DFT results

Compound, Symmetry, System, Method, Remark, Result
O2SnZn, No. 74, -, LDA, -, calculated Eg 1.28 eV
AlLuO3, No. 140, -, MS2, doubtful: it includes the strain energy of another functional's geometry, enthalpy of formation -3.49 eV atom⁻¹
ScCuTe2, P3m1, "+2% uniaxial strain along [11-20], other dimensions held", GGA-PBE, -, lowest zone-center optical phonon frequency (negative if imaginary) 61.73 cm⁻¹
ordered GaP0.5Sb0.5, No. 123, -, WC, -, calculated Eg 0.00 eV
In2Ga3N5, C2, -, PBE+D3, -, directional harmonic mean hole mass ⟨1/mh*⟩⁻¹ 0.188 m_e
AlCaLiP2, No. 47, -, GGA-PBE, -, electronic density of states near the Fermi level (within about 0.2 eV) 0.513 states/eV per atom
CuLiS, No. 194, "+3% biaxial strain in the (0001) plane, other dimensions held", r²SCAN, doubtful, static dielectric constant 39.6
cubic perovskite CaCrO3, -, at 2.5 GPa, GGA-PBEsol, -, lattice constant a 3.714 angstrom; calculated density 4.540 g/cc; mean nearest-neighbour distance 2.011 angstrom; average nearest-neighbor distance at the 6-coordinate Cr site 1.857 angstrom
SnGe, Imm2, +2.4% uniaxial strain along [010], r²SCAN, -, lattice constant a 4.315 angstrom; b 4.438 angstrom; unit-cell edge length c 18.30 angstrom; calculated density 5.441 g/cc; mean nearest-neighbour distance 2.625 angstrom; minimum distance from Sn to its nearest neighbors 2.655 angstrom
NbO6RuSr2, No. 123, -, SevenNet-0 (machine-learned potential), -, lowest zone-center optical phonon frequency (negative if imaginary) 56.78 cm⁻¹
CNTiW, No. 160, -, GGA-PBE, -, atomic volume 10.2 Å³/atom
ordered Ga0.5Al0.5N, No. 156, +1% uniaxial strain along [0001], GGA-PBEsol, -, calculated lowest direct bandgap 2.607 eV